Calculated properties

- silicon-I, substitutional Au atom neighboring an interstitial Li atom, charge -1, spin 1/2, about C1 symmetry, nucleus: Au with 4 Si at 2.35 to 2.44 Å and 1 Li at 2.44 Å, part of the defect, 2.44 Å from the atom with the most spin: DD-PBE0 on HSE06 geometries (remark: transition-metal guests' couplings missed their lab check; the orbital term is left out, and may be large) isotropic ¹⁹⁷Au hyperfine coupling a -13.7 MHz, axial ¹⁹⁷Au hyperfine coupling b (A∥ = a + 2b) 16.6 MHz